α-aluminium oxide, bismuth atom occupying an aluminum lattice site, charge state +2 / HSE06 / on-site force constant of Bi (softest direction) 37.3 eV/Å² / on-site force constant of Bi (intermediate direction) 45.7 eV/Å² / on-site force constant of Bi (stiffest direction) 45.7 eV/Å²